Computed values

WC run on O3-sodium cobalt oxide, (11-20)-oriented surface, film thickness 5.8 Å finished: work function φ = 3.12 eV